First-principles data

## Cs$_2$NiF$_4$ (I4/mmm, no. 139)
r2SCAN meta-GGA results
formation enthalpy: -2.7 eV/atom